Simulation summary

cubic GaAs(110) with an orthorhombic SnS(100) overlayer by r²SCAN+rVV10 with HSE06 band edges => valence-band offset (SnS minus GaAs) 0.166 eV, conduction-band offset (SnS minus GaAs) 0.0888 eV
cubic CaSe(100) with a cubic NaBr(100) overlayer by r²SCAN+rVV10 with HSE06 band edges => valence-band offset (NaBr minus CaSe) -2.24 eV, conduction-band offset (NaBr minus CaSe) 0.252 eV
rhombohedral RbHoSe2(0001) with a cubic SrCl2(111) overlayer by r²SCAN+rVV10 with HSE06 band edges (remark: 4f levels left out) => valence-band offset (SrCl2 minus RbHoSe2) -6.04 eV, conduction-band offset (SrCl2 minus RbHoSe2) -1.96 eV
rhombohedral RbTbS2(10-14) with a rhombohedral RbLuO2(10-14) overlayer by r²SCAN+rVV10 with HSE06 band edges (remark: 4f levels left out) => valence-band offset (RbLuO2 minus RbTbS2) -0.485 eV, conduction-band offset (RbLuO2 minus RbTbS2) 1.56 eV
hexagonal ZnO(11-20) with a rhombohedral InF3(01-12) overlayer by r²SCAN+rVV10 with HSE06 band edges => valence-band offset (InF3 minus ZnO) -2.45 eV, conduction-band offset (InF3 minus ZnO) 1.47 eV
trigonal CaMg2N2(0001) with a trigonal MgI2(0001) overlayer by r²SCAN+rVV10 with HSE06 band edges => valence-band offset (MgI2 minus CaMg2N2) -3.16 eV, conduction-band offset (MgI2 minus CaMg2N2) -2.32 eV
cubic SiGe(110) with an orthorhombic CaSO4(001) overlayer by r²SCAN+rVV10 with HSE06 band edges => valence-band offset (CaSO4 minus SiGe) -4.19 eV, conduction-band offset (CaSO4 minus SiGe) 3.02 eV
F-43m ZnTe(110) on F-43m CdSe(110) by r²SCAN+rVV10 with HSE06 band edges => valence-band offset (ZnTe minus CdSe) 0.821 eV, conduction-band offset (ZnTe minus CdSe) 1.47 eV; vs lab value: the interface of ZnTe with CdSe: valence band offset = 0.7 eV (ZnTe's edge is the higher, derived from conduction offset and gaps); the interface of ZnTe with CdSe (zincblende): conduction band offset = 1.22 eV (in size, film, type II alignment, x-ray photoelectron spectroscopy)
orthorhombic LaGaO3(100) with a cubic KZnF3(110) overlayer by r²SCAN+rVV10 with HSE06 band edges => valence-band offset (KZnF3 minus LaGaO3) -1.63 eV, conduction-band offset (KZnF3 minus LaGaO3) -0.754 eV
orthorhombic Sb2S3(100) with a cubic BaF2(111) overlayer by r²SCAN+rVV10 with HSE06 band edges => valence-band offset (BaF2 minus Sb2S3) -3.39 eV, conduction-band offset (BaF2 minus Sb2S3) 3.66 eV
cubic MgTe2(100) with a cubic KCl(100) overlayer by r²SCAN+rVV10 with HSE06 band edges => valence-band offset (KCl minus MgTe2) -2.03 eV, conduction-band offset (KCl minus MgTe2) 2.82 eV
cubic Si(111) with a cubic CaO(100) overlayer, lattice match 2 by r²SCAN+rVV10 with HSE06 band edges => valence-band offset (CaO minus Si) -4.15 eV, conduction-band offset (CaO minus Si) 0.0461 eV
Fm-3m LiBr(100) on I-42m Cu2ZnGeS4(001) by r²SCAN+rVV10 with HSE06 band edges => valence-band offset (LiBr minus Cu2ZnGeS4) -2.12 eV, conduction-band offset (LiBr minus Cu2ZnGeS4) 2.36 eV
cubic CdTe(110) with a cubic CaTe(100) overlayer by r²SCAN+rVV10 with HSE06 band edges => valence-band offset (CaTe minus CdTe) -0.0451 eV, conduction-band offset (CaTe minus CdTe) 0.688 eV
Pm-3m CsCl(110) on Amm2 BaTiO3(010) by r²SCAN+rVV10 with HSE06 band edges => valence-band offset (CsCl minus BaTiO3) -0.928 eV, conduction-band offset (CsCl minus BaTiO3) 2.15 eV
Fm-3m MgO(100) on I4/mmm Ca2ZnN2(001) by r²SCAN+rVV10 with HSE06 band edges => valence-band offset (MgO minus Ca2ZnN2) -2.96 eV, conduction-band offset (MgO minus Ca2ZnN2) 2.14 eV